Simulation summary

r2SCAN-D4//ωB97X-D3(BJ) predicts that electron-impact dissociative attachment of InH3(OH2) gas forming InH2(OH2) and H⁻ (remark: not checked against measurements) has a 0 K thermochemical limit for the reaction of 2.32 eV.
B2GP-PLYP-D3(BJ)//ωB97X-D3(BJ) predicts that the gas-phase ion-pair formation e⁻ + H2CN → HCN⁺ + H⁻ + e⁻ (parent molecule: methaniminyl radical) (remark: not checked against measurements) has a 0 K thermochemical limit for the reaction of 14.03 eV.
B2GP-PLYP-D3(BJ)//ωB97X-D3(BJ) predicts that the gas-phase electron-impact dissociative ionization BF(OH2) + e⁻ → F⁺ + B(OH2) + 2e⁻ (remark: not checked against measurements; the neutral has a lower form) has a 0 K thermochemical limit for the reaction of 24.95 eV.
ωB97M-V//ωB97X-D3(BJ) gives the gas-phase dissociative electron attachment e⁻ + AsHMe → AsH⁻ + CH3 (remark: not checked against measurements) a 0 K thermochemical limit for the reaction of 1.47 eV.